{"compound": "Ir4B3H", "space_group": "I4/mcm, No. 140", "method": "DFT (PBEsol)", "energy of formation [eV per atom]": 0.11}